First-principles data

compound, space group, theory, formation energy [eV/atom], experimental value
cubic V3Si, -, r2SCAN, -0.51, formation enthalpy -154.9 kJ/mol (cubic)
NaLaGeSe4, I222, r2SCAN+rVV10, -1.23, -
CdSb8As, R3m, r2SCAN+rVV10, 0.04, -
TlSbSiO6, P-31c, r2SCAN, -1.77, -